r2SCAN gives ZrVSi (P4/nmm, no. 129) an imaginary part of the dielectric constant due to interband transitions at 0.5 eV of 47, an imaginary part of the dielectric constant due to interband transitions at 0.75 eV of 34, an imaginary part of the dielectric constant due to interband transitions at 1 eV of 31, an imaginary part of the dielectric constant due to interband transitions at 1.25 eV of 32, an imaginary part of the dielectric constant due to interband transitions at 1.5 eV of 29 and an imaginary part of the dielectric constant due to interband transitions at 2 eV of 23.